Within r2SCAN meta-GGA, SrB2O4 in P21/c, No. 14 is found to have an E_f of -2.92 eV atom⁻¹. Within r2SCAN+U, La5Mo4O16 in P1, No. 1 is found to have an E_f of -2.99 eV atom⁻¹. Within r2SCAN meta-GGA, ordered Mg0.5Zn0.5O in P3m1, No. 156 is found to have an E_f of -2.22 eV atom⁻¹. RbV(HPO3)2 in Cmc21, No. 36 was studied in r2SCAN+U, where its E_f equals -2.10 eV atom⁻¹. Within r2SCAN meta-GGA, Sr2ScRuO6 in Fm-3m, No. 225 is found to have an E_f of -2.77 eV atom⁻¹. In experiments on AgSbS2 (phase not stated), the formation enthalpy is -103 kJ/mol (298 K, EMF). AgSbS2 in Pnma, No. 62 was studied in r2SCAN+rVV10, where its E_f equals -0.24 eV atom⁻¹. Ag2Ga2TeS3 in C2, No. 5 was studied in r2SCAN meta-GGA, where its E_f equals -0.54 eV atom⁻¹. As measured, Na2SO4 (Fddd) has a formation enthalpy of -1387 kJ/mol (thenardite). thenardite (Na2SO4) in Fddd was studied in r2SCAN meta-GGA, where its E_f equals -1.97 eV atom⁻¹. Within r2SCAN+U, MgWF6 in R-3, No. 148 is found to have an E_f of -3.14 eV atom⁻¹. Cs2LiMnO4 in Cmc21, No. 36 was studied in r2SCAN+U, where its E_f equals -1.89 eV atom⁻¹. Within r2SCAN meta-GGA, BaAg2Hg2O4 in P4/nbm, No. 125 is found to have an E_f of -0.95 eV atom⁻¹. YNiC2 in Amm2, No. 38 was studied in r2SCAN meta-GGA, where its E_f equals -0.44 eV atom⁻¹.